orthorhombic Li$_3$Zr$_3$PdPt$_2$Ga$_3$ in Imm2
functional: r2SCAN
mean distance from Pd to its 8 nearest neighbours: 2.724 Å